Within RPBE//rev-vdW-DF2, the reaction Hf(CH3O)(MeCp)2(CH3)* → Hf(CH3O)(MeCp)2* + CH3* on Hf/N-terminated HfN(100) (remark: DFT didn't follow the whole path) is found to have an Ea,app (from the gas-phase reactant) of 1.26 eV.
Within LAK on r2SCAN geometries, an In atom (bonded to 5 O at 2.08 to 2.27 Å) in amorphous In-Ga-Zn oxide (In:Ga:Zn = 1:1:4) (defect-free, quenched sample 6) (remark: such values missed their lab check, which had only other elements; a learned potential made the glass) is found to have a C_Q(¹¹⁵In) of -172 MHz.
A pair made of Co in an interstitial position and a substitutional Ga dopant in c-silicon (defect charge 0, total spin 1, approximate point group C3v) was studied in PBEsol on HSE06 geometries, where its integrated spin density summed over all Co sites equals 1.31 electrons, its integrated spin density summed over all Ga sites equals 0.10 electrons and its integrated spin density summed over all Si sites equals 0.59 electrons.
Within HSE06 hybrid DFT, tetragonal Hf0.5Zr0.5O2 in P42/nmc with La at 12.5% and Ti at 6.25% of the cation sites and O vacancies at 3.12% of the O sites for charge neutrality (zero stress, one Hf13Zr13La4Ti2O62 special quasirandom structure (SQS)) (remark: not checked against measurements; the tetragonal cell is distorted, and is tetragonal only on average) is found to have a pseudocubic short-axis length of 5.138 angstrom, an intermediate pseudocubic lattice constant of 5.156 angstrom and a largest of the three pseudocubic cell lengths of 5.214 angstrom.
Within rev-vdW-DF2, cyclo-CCHCHCHCCHCHCH_ads at the Rh(100) surface is found to have a total net Bader charge summed over the adsorbate atoms of -0.49 e, an adsorption-induced work function change at a coverage of one adsorbate per 1.16 nm² of -0.96 eV and a highest unscaled harmonic adsorbate frequency ω_max of 3050 cm-1.
Within harmonic transition-state theory on optB88-vdW//rev-vdW-DF2, dissociation of adsorbed cyclo[CH2CH2CH2CH2CH2CH2] into cyclo[CH2CH2CH2CH2CH2CH]* and H* on Si/Ti-terminated Ti5Si3(0001) (remark: the same calculation in rev-vdW-DF2 missed its lab check on barriers; the program warned about an electronic state) is found to have a log10(k1/s⁻¹), forward step, T = 200 °C of 6.8, a log10(k1/s⁻¹), forward step, T = 300 °C of 7.7, a log10(k1/s⁻¹), forward step, T = 400 °C of 8.4, a 300 °C reverse rate constant per site at unit coverages, log10(k/s⁻¹) of -5.2 and a log10 of the reaction probability per incident gas molecule at 300 °C of -1.1.
Within r2SCAN ΔSCF on r2SCAN+rVV10 geometries, a Zr atom (in Cl3Zr; bonded to 3 Cl, and to 2 O of the surface) of the adsorbed product of the step O-H* + ZrCl4 → O-ZrCl3* + HCl on (OH + H)/Ge(100)-(2×1) (one pair per dimer, all OH on one side of the row) (adsorbed at a surface density of 0.78 × 10¹⁴ per cm²) (remark: not checked against measurements; the product may have lower forms; less sure, as electrons probably drifted into a level that the hole pulls down; less sure for a transition metal in a compound) is found to have a ΔBE(Zr 3d5/2) vs. gas-phase ZrCl4 (reference Zr bonded to 4 Cl) of -2.87 eV and a Zr 3d5/2 final-state shift (screening part only) vs. Zr bonded to 4 Cl in ZrCl4(g) of -1.63 eV.
Ni(PF3)4* → Ni(PF3)3* + PF3* on the (111) face of NiSi, Ni/Si-terminated, with 3.9 CH3 nm⁻² preadsorbed (lateral cell area: 1.54 nm²) was studied in RPBE//rev-vdW-DF2 (remark: the barrier may be too high, as the path starts above the reactants' lowest state), where its Ea,app (from the gas-phase reactant) equals 2.80 eV.
a Ge vacancy near the interface of HfO2/SiO2 on Si0.75Ge0.25(001) strained to Si (4.5 Å into the Si0.75Ge0.25 from interface 4, the lower (001) face of Si0.75Ge0.25 against SiO2, at a site bonded to 1 Ge + 3 Si, Fermi level at the VBM of Si0.75Ge0.25, against Ge) was studied in HSE06 hybrid DFT (remark: one site in one model; a nearby site is lower; a lower state of another sort isn't counted; not converged with the cell's size; not checked against measurements), where its formation energy of the defect with charge q = +1 equals 3.63 eV, its formation energy of the defect with charge q = -1 equals 4.17 eV and its formation energy of the defect with charge q = -2 equals 4.76 eV.
Within LAK on r2SCAN geometries, an O atom (bonded to 1 In and 2 Zn; 2.78 Å from the defect) at an O vacancy (charge +2; the missing O was bonded to 2 Ga and 2 Zn; nearest metals Ga at 2.1 Å, Zn at 2.2 Å, Zn at 2.4 Å, Ga at 2.4 Å and Zn at 3.2 Å) in amorphous oxide with a metal composition of In:Ga:Zn = 2:1:3 (remark: such values missed their lab check; a learned potential made the glass) is found to have an oxygen-17 quadrupolar coupling C_Q of 4.59 MHz.
a shorted capacitor of polar (Pca21) Hf0.5Zr0.5O2 (001) between Mo(110) electrodes (8 cation planes thick, ordered alloy, bcc Mo strained to fit the film, abrupt single-domain model, polarization counted from cubic fluorite, polarized from bottom to top, with one added O atom between cation planes 4 and 5 from the bottom, one per 79 Å², neutral cell) was studied in LDA on r2SCAN+rVV10 geometries (remark: not checked against measurements), where its added-O formation energy with O2 at 0 K as reference, no corrections equals 0.89 eV.
a lone Ag adatom at a square-microfaceted A step on Zr(0001) was studied in transition-state theory on r2SCAN+rVV10 with PBEsol's prefactor (remark: this method missed its lab check on barriers; the slab's magnetism may be an artefact), where its single-path rate of adatom descent at the step via the hopping mechanism at 25 °C equals 1200 s⁻¹, its single-path rate of adatom descent at the step via the hopping mechanism at 100 °C equals 78000 s⁻¹, its single-path rate of adatom descent at the step via the hopping mechanism at 250 °C equals 9.4e+06 s⁻¹ and its single-path rate of adatom descent at the step via the hopping mechanism at 400 °C equals 1.3e+08 s⁻¹.
Within HSE06 on r2SCAN geometries, a Ga atom (neighbours O at 1.88, 1.90 and 1.90 Å; nearest metal Ga at 2.66 Å; 1.44 Å from the defect) at an O vacancy with one H 3.0 Å away (charge 0; as a hydroxyl; the missing O was bonded to 1 In and 2 Ga; the metals nearest to the vacant site are Ga at 1.4 Å, In at 1.7 Å, Ga at 1.7 Å, Ga at 3.3 Å and Ga at 3.4 Å) in amorphous oxide with a metal composition of In:Ga:Zn = 1:4:1 (remark: not checked against measurements; a learned potential made the glass; it may ionize in a larger cell; this method's Ga and In couplings were 30 to 70% too small in two measured radicals; the isotropic part lacks core polarization) is found to have an A_iso(⁶⁹Ga) of -184 MHz, a smallest-magnitude principal value of the ⁶⁹Ga hyperfine tensor of -142 MHz, a ⁶⁹Ga hyperfine principal value (intermediate in magnitude) of -203 MHz and a gallium-69 principal hyperfine parameter A of largest magnitude of -208 MHz.
Within HSE06 hybrid DFT, a pair made of H in an interstitial position and a Sc-for-Hf substitution in orthorhombic hafnia [#29] (charge -1, spin 1/2, about C1 symmetry, nucleus: Sc with 7 O at 2.11 to 2.31 Å and 1 H at 2.39 Å, part of the defect, 2.39 Å from the atom with the most spin) (remark: not checked against measurements; this charge is never the stable one; the electron may be partly the host's own) is found to have a CQ(⁴⁵Sc) of -9.89 MHz and a nuclear quadrupole coupling asymmetry η of 0.58.
I* on Cl-precovered, Al/Rh-terminated RhAl(110) (6.9 Cl/nm²) (lateral cell area: 1.01 nm²) was studied in rev-vdW-DF2, where its shortest I–Rh bond length between adsorbate and surface equals 2.76 angstrom and its shortest I–Al bond length between adsorbate and surface equals 2.78 angstrom.
thermal ALD of W on W(110) from W(CO)6, then O2 (doses: 10 Pa for 2 s then 100 Pa for 10 s, with 5 s purges) was studied in a mean-field microkinetic model on rev-vdW-DF2 (worse than guessing on published processes) (remark: this model missed its lab check; the growth of metal is probably false, as such processes give oxides; the model has no sink for the precursor's carbon, so any that stays limits growth; saturation is unsure, as dense layers rebuild the surface; rests on which adsorbates are assumed to crowd each other; the precursor may go on decomposing, so the real window may end far lower; the film may be impure), where its T_min of the ALD window (scan range 50–400 °C) equals 375 °C.
A Zn atom (bonded to 4 O at 1.89 to 2.02 Å) (the lower in coupling of 2 such) in amorphous oxide with a metal composition of In:Ga:Zn = 2:3:1 (quenched structure 6, no defects) was studied in r2SCAN with semicore states (remark: such values missed their lab check; a learned potential made the glass; the sign means little, as η is near 1), where its electric quadrupole interaction constant C_Q(⁶⁷Zn) equals 15.2 MHz.
Within RPBE//rev-vdW-DF2, the reaction Ru(hfac)2(CO)2* → Ru(CF3C(O)CC(CF3)O)(hfac)(CO)2* + H* on Ru(0001) precovered with 3.8 NH per nm² (1.59 nm² cell, hfac: hexafluoroacetylacetonate) (remark: the reactant is unbound in this method, so this means little) is found to have an activation barrier relative to the adsorbed reactant of 1.98 eV.
Within HSE06 (partly with r2SCAN force constants) + T-matrix, a Zr-for-Ge substitution in zinc blende Ge0.5Si0.5 (ordered structure, neutral charge state, off-center Zr) (remark: not checked against measurements; from a small supercell, whose images affect the defect strongly; the real, disordered material conducts heat much less well) is found to have a lowest resonant phonon-scattering frequency, sharp or broad, from the scattering phase shifts of 2.4 THz.
A pair made of a Mg-for-Al substitution and a Mg-for-Al substitution in theta-aluminum oxide (charge 0, spin 1, on the Al site with 6 O at a mean 1.93 Å and the Al site with 6 O at a mean 1.93 Å, about Ci symmetry, nucleus: O with 2 Al at 1.75 to 1.92 Å and 2 Mg at 2.01 to 2.06 Å, 2.83 Å from the atom with the most spin, mean of 2 alike) was studied in PBEsol on HSE06 geometries, where its Fermi contact hyperfine coupling a_iso of ¹⁷O equals -0.94 MHz, its ¹⁷O anisotropic HFCC A_aniso (A∥ = A_iso + 2A_aniso) equals -3.62 MHz, its ¹⁷O quadrupole coupling constant equals -1.86 MHz and its N↑ − N↓ in the atom's Voronoi cell equals 0.046 electrons.
Within r2SCAN meta-GGA, a Ge-for-Zr substitution in cubic zirconium nitride [#225] (remark: not checked against measurements) is found to have a defect formation energy of dissolved Ge, chemical potentials fixed by bulk Ge and bulk Zr of 5.70 eV.
Within PBEsol (partly with r2SCAN force constants) + T-matrix, a substitutional Ga dopant in diamond (carbon) (in the q = -1 charge state) (remark: not checked against measurements) is found to have a lowest resonant phonon-scattering frequency, sharp or broad, from the scattering phase shifts of 8.3 THz.
Within LAK ΔSCF on r2SCAN geometries, an In atom (with a share of the trapped electrons; neighbours O at 2.11, 2.13, 2.26, 2.42 and 2.47 Å; nearest metal In at 2.79 Å; 2.28 Å from the defect) at an O vacancy holding one H (charge -1; as H on metal; the missing O was bonded to 3 In and 1 Zn; nearest metals In at 1.8 Å, In at 2.1 Å, Zn at 2.2 Å, In at 2.3 Å and Ga at 3.2 Å) in amorphous oxide with a metal composition of In:Ga:Zn = 2:1:1 (remark: not checked against measurements; a learned potential made the glass; it may ionize in a larger cell; metals trap two of the electrons, and in HSE06 such forms are almost never as stable as charge +1; without the cell's charged background, about 0.2 eV higher per unit of positive charge) is found to have an indium 3d core-level binding energy minus its mean value in the film without defects of -0.54 eV.
A Be-for-Ga substitution in luzonite-type Ga0.75Al0.25As (ordered alloy, at the chemical-potential limit that minimizes the defect formation energy, μ_Be = -0.1 eV and μ_Ga = -0.6 eV referenced to the elements) was studied in r2SCAN with HSE06 band edges (remark: not checked against measurements), where its ΔEf(q = -1) with the Fermi energy at the VBM equals 0.66 eV and its defect formation energy E^f for a mid-gap Fermi level equals -0.17 eV.
Within RPBE//r2SCAN+rVV10, the ligand transfer F* + SiBr4 → Br* + SiFBr3, which hands Br to a top Zn atom (originally bonded to 5 F) on (110) facet of ZnF2 (A = 1.65 nm² per surface cell) (remark: not checked against measurements) is found to have a most strongly bound state energy found, relative to the isolated reactants of -0.37 eV and a ΔE_rxn from the most strongly bound state found to the separated products of -0.28 eV.
a bilayer of BiTeCl (Te-Bi-Cl from the bottom) in AbC AbC stacking (site order: bottom to top, uppercase = anion) was studied in r2SCAN+rVV10 (remark: not checked against measurements), where its valence-band maximum (VBM) energy referenced to the upper vacuum level, at a fraction 0.28 of the path from Γ to K equals -7.101 eV, its fraction of the VBM probability density in layer 1 from the bottom equals 4 %, its fraction of the VBM probability density in layer 2 from the bottom equals 96 %, its energy of the conduction band bottom at the zone centre with the top-side vacuum level set to zero equals -5.903 eV, its fraction of the CBM state localized on layer 1 from the bottom equals 94 % and its fraction of the CBM state localized on layer 2 from the bottom equals 6 %.
An O atom (bonded to 2 Ga and 1 Zn at 1.89 to 1.98 Å) in amorphous oxide with a metal composition of In:Ga:Zn = 1:2:1 (quenched structure 8, no defects) was studied in LAK on r2SCAN geometries (remark: such values missed their lab check; a learned potential made the glass), where its oxygen-17 quadrupolar coupling C_Q equals 3.77 MHz.
Within r2SCAN meta-GGA, Ni solute at the Σ13 (431)/[-111] symmetrical tilt grain boundary of fcc Cu (Cu substitutional site, 2.2 Å off the boundary plane, 1 solute/0.98 nm²) (remark: this method missed its lab check) is found to have a solute segregation energy, referenced to a substitutional site in bulk Cu (negative values favour segregation) of 0.06 eV.
the silyl-transfer reaction NiCl2 + SiH2Cl2 → Ni(SiHCl2)Cl + HCl in the gas phase was studied in ωB97X-D3(BJ), where its d(H–Cl) of the new bond in the second product equals 1.28 angstrom and its Mayer bond index for the H-Cl bond formed in the second product equals 0.99.
gaseous SbO2F (name: fluorodioxoantimony) was studied in binary-encounter-Bethe (BEB) theory on G0W0 levels//ωB97X-D3(BJ) (remark: not checked against measurements), where its Maxwellian EII rate coefficient at kT_e = 2 eV equals 7.5e-17 m³/s, its Maxwellian EII rate coefficient at kT_e = 3 eV equals 8.6e-16 m³/s, its Maxwellian EII rate coefficient at kT_e = 5 eV equals 7.1e-15 m³/s and its Maxwellian EII rate coefficient at kT_e = 10 eV equals 4.4e-14 m³/s.
the third intermediate of the wet etch of Si₃N₄ by aqueous HF2⁻, for cleavage of the Si-N bond of the cluster SiF3-NHSi(NH2)3 (3 further explicit waters, etchant at 1 mol/L, associative path; at this point: adduct) was studied in B3LYP-D4/C-PCM, where its distance between the central Si and the leaving N equals 1.976 angstrom.
Within ωB97M-V/SMD//B3LYP-D4, the fourth intermediate in the aqueous cleavage of the Si-Si bond of SiF2-Si on an edge of a ten-atom cage cut from silicon and capped with H, as on a (100) face (a cluster model of silicon) by NH2O⁻ (3 further explicit waters, etchant at 1 mol/L, associative path; at this point: with the bond broken and a new group on the center) is found to have a central Si atomic charge (IAO) of 1.61 e and an IAO atomic charge on the departing Si atom of -0.42 e.